| Crystal | Symmetry | System | Functional | Remark | Result |
|---|---|---|---|---|---|
| orthorhombic intermetallic ZrAl | Cmcm, orthorhombic | added Zr atom, occupying an Al site after displacing its Al atom | r2SCAN + defect scattering theory | not checked against measurements; less reliable, as a host atom has left its site; may depend on the cell's size; another form may be the real one | Tr(Δρ$_{0}$)/(3c) (c → 0) 58.9 μΩ cm per at.%; a-axis residual resistivity per atomic percent in the dilute limit 25.0 μΩ cm per at.%; dρ_0,b/dc (c → 0) 78.7 μΩ cm per at.%; residual resistivity increase per at.% of defects along [001], dilute limit 72.9 μΩ cm per at.% |
| VSi2 | P6222 | interstitial B next to a vacancy of V, in a hole beside the vacant site | LAK + defect scattering theory | not checked against measurements; only the initial slope, as a whole at.% may add far less | Tr(Δρ$_{0}$)/(3c) (c → 0) 91.9 μΩ cm per at.% |
| ScAl | Pm-3m | interstitial O next to a vacancy of Sc | LAK + defect scattering theory | not checked against measurements; may not be converged with the cell's size | Δρ$_{0}$/c in the dilute limit 22.1 μΩ cm per at.% |
| orthorhombic nickel silicide NiSi | Pnma, orthorhombic | added Cl atom, occupying a Si site after displacing its Si atom | LAK + defect scattering theory | not checked against measurements; less reliable, as a host atom has left its site; another form has nearly the same energy | Tr(Δρ$_{0}$)/(3c) (c → 0) 53.0 μΩ cm per at.% |
| hexagonal titanium silicide Ti$_{5}$Si$_{3}$ | P6$_{3}$/mcm, hexagonal | Cl on Si's site near Si on Ti's site, single substitution at one Ti site, Wyckoff 4d | PBEsol + defect scattering theory | not checked against measurements; only the initial slope, as a whole at.% may add far less; probably only metastable against splitting into two defects | Tr(Δρ$_{0}$)/(3c) (c → 0) 91.1 μΩ cm per at.% |
| tetragonal intermetallic CuAl$_{2}$ | I4/mcm, tetragonal | Cl at a vacancy of Al near Al on Cu's site | r2SCAN + defect scattering theory | not checked against measurements | Tr(Δρ$_{0}$)/(3c) (c → 0) 15.0 μΩ cm per at.%; a-axis residual resistivity per atomic percent in the dilute limit 15.9 μΩ cm per at.%; residual resistivity increase per at.% of defects along [001], dilute limit 13.1 μΩ cm per at.% |
| cubic Au | Fm$\bar{3}$m, cubic | pair made of B in an interstitial position and a vacancy | LAK + defect scattering theory | another form has nearly the same energy | Δρ$_{0}$/c in the dilute limit 6.58 μΩ cm per at.% |
| Al2Ti | Cmmm | interstitial C next to a vacancy of Al, vacancy on the 4j Al site, with the a axis shorter than b | LAK + defect scattering theory | not checked against measurements | Tr(Δρ$_{0}$)/(3c) (c → 0) 32.6 μΩ cm per at.% |